LDA predicts that antipolar Pbca-HfO2 with 3.12% of the host cations replaced by scandium and 3.12% by phosphorus (stress-free, one quasi-random Hf30ScPO64 cell) (remark: not checked against measurements) has a calculated band gap (counting any defect levels) of 3.9 eV.
HSE06 on r2SCAN+rVV10 geometries predicts that rock salt Al0.75Sc0.25N with Zn on 8.33% of the cation sites and Ti on 8.33% of the cation sites (stress-free, one quasi-random Al28Sc12Ti4Zn4N48 cell) (remark: this method missed its lab check) has a calculated band gap (counting any defect levels) of 1.3 eV.
r2SCAN+rVV10 predicts that monoclinic (P21/c) ZrO2 with Sn on 6.25% of the cation sites (clamped to the polar phase's (111) plane at +2% biaxial strain, in its own lowest orientation, one quasi-random Zr30Sn2O64 cell) (remark: not checked against measurements) has a calculated band gap (counting any defect levels) of 4.3 eV.
HSE06 on r2SCAN+rVV10 geometries predicts that beryllium and tin co-doped zinc blende GaN, 25 at.% Be and 25 at.% Sn on the cation sublattice (stress-free, one quasi-random Ga24Be12Sn12N48 cell) (remark: this method missed its lab check) has a calculated band gap (counting any defect levels) of 2.2 eV.
DD-PBE0 on r2SCAN+rVV10 geometries predicts that V-doped anatase TiO2 (4 V on Ti sites and 1 Ti vacancy per 12 formula units) (lowest arrangement found, stress-free, space group P1) (remark: not checked against measurements) has a calculated band gap of 3.1 eV.
DD-PBE0 on r2SCAN+rVV10 geometries predicts that rutile TiO2 with 1 Y for Ti and 1 P for Ti in 16 formula units (lowest arrangement found, stress-free, space group P1) (remark: not checked against measurements; the rutile cell can't hold a distortion that may lower it) has a calculated band gap of 3.4 eV.
HSE06 on r2SCAN+rVV10 geometries predicts that perovskite-phase SrHfO3 with Na occupying 1 of the Sr sites and F occupying 1 of the O sites in 8 formula units (lowest arrangement found, stress-free, space group Pm) (remark: not checked against measurements) has a calculated band gap of 5.9 eV.
r2SCAN+rVV10 predicts that Ca-doped polar orthorhombic Hf0.75Zr0.25O2 (Pca2₁) with Ca on 3.12% of cation sites and charge-compensating vacancies on 1.56% of O sites (stress-free, one quasi-random Hf23Zr8CaO63 cell) (remark: not checked against measurements) has a calculated band gap (counting any defect levels) of 3.9 eV.
HSE06 on r2SCAN+rVV10 geometries predicts that HfO2 (polar orthorhombic, No. 29) doped with Ca and Mo on 3.12% and 3.12% of the cation sites respectively (stress-free, one quasi-random Hf30CaMoO64 cell, uniform polarization reversal with the polar and spacer layers swapping roles) (remark: another path to the same state is lower) has a calculated band gap (at the transition state) of 3.6 eV.
HSE06 on r2SCAN+rVV10 geometries predicts that Ruddlesden-Popper Ca4Hf3O10 ((001) film at +2% biaxial strain, space group P21/c) (remark: not checked against measurements; the Ruddlesden-Popper cell can't hold tilts that may lower it) has a calculated band gap of 6.0 eV.
HSE predicts that monoclinic (P21/c) Hf0.25Zr0.75O2 with Ti on 3.12% of the cation sites (stress-free, one quasi-random Zr24Hf7TiO64 cell) (remark: not checked against measurements) has a calculated band gap (counting any defect levels) of 4.7 eV.
HSE06 on r2SCAN+rVV10 geometries predicts that SnSSe/SnS2 heterobilayer (top/bottom) in AbC/AcB stacking, upper layer Se-Sn-S bottom to top (sites lettered from the bottom, anions in capitals, strained to a common lattice) (remark: not checked against measurements) has a calculated band gap of 1.4 eV.